First-principles data

PtNiGe (space group I-4m2, tetragonal), -0.75% biaxial strain in the (001) plane by PBE => strain normal to the (001) plane 1.152 %
L10 TiGa, +1.2% biaxial strain in the (001) plane by PBEsol (remark: doubtful) => strain normal to the (001) plane -1.103 %
HfNi12Ga3 (space group P4/mmm, tetragonal), -1% biaxial strain in the (001) plane by LDA => strain normal to the (001) plane 1.375 %
L10 FePt, +1% biaxial strain in the (001) plane by LDA => strain normal to the (001) plane -0.998 %
ordered Hf0.25Zr0.75O2 (space group P-4m2, tetragonal), -0.75% biaxial strain in the (001) plane by PBEsol => strain normal to the (001) plane 0.332 %
ordered In0.5Ga0.5N (space group P-4m2, tetragonal), -1% biaxial strain in the (001) plane by PBE => strain normal to the (001) plane 1.115 %
PdCoSi4 (space group P4/mmm, tetragonal), +0.75% biaxial strain in the (001) plane by PBEsol => strain normal to the (001) plane -1.098 %
Fe8Co7Ni (space group P4/mmm), -1% biaxial strain in the (001) plane by PBE => strain normal to the (001) plane 1.469 %
Ag3VO4 (space group C2/c), -0.75% biaxial strain in the (001) plane by r2SCAN => strain normal to the (001) plane 0.824 %
CuAu-ordered GaAlAs2 (space group P-4m2), -2% biaxial strain in the (001) plane by PBE => strain normal to the (001) plane 1.776 %
Hf2Rh3Zn3 (space group P4mm, tetragonal), +1% biaxial strain in the (001) plane by PBE => strain normal to the (001) plane -1.399 %
Ruddlesden–Popper Sr4V3O10, -0.5% biaxial strain in the (001) plane by PBE => strain normal to the (001) plane 0.444 %
Th2SbN2 (space group I4/mmm, tetragonal), -2% biaxial strain in the (001) plane by r2SCAN => strain normal to the (001) plane 1.589 %
HfTi2N2O (space group I4mm, tetragonal), -1.5% biaxial strain in the (001) plane by LDA => strain normal to the (001) plane 0.836 %
TiNbO4 (space group I-4m2, tetragonal), +1.6% biaxial strain in the (001) plane by PBE => strain normal to the (001) plane -2.445 %
InGa3N4 (space group P-4m2), -1.2% biaxial strain in the (001) plane by PBEsol => strain normal to the (001) plane 1.327 %